Simulation summary

| compound | case | method | remark | absolute IR intensity A per cell (E-field perpendicular to the surface) [km/mol] |
|---|---|---|---|---|
| a-SiO₂ surface at a coverage of 4.1 OH/nm² | band of the O-H stretch of OH bonded to Hf (the higher in wavenumber of 2 such; one mode per cell) at the reacting site before the step O-H* + O-Hf(OH)3* → (O)2Hf(OH)2* + H2O (earlier: HfCl4 binds at O-H and loses Cl as HCl, then H2O replaces the grafted group's Cl with OH, releasing HCl (three times)), slab model with a cell area of 1.5 nm² | rev-vdW-DF2 | not checked against measurements; one small patch, and a learned potential made the glass | 140 |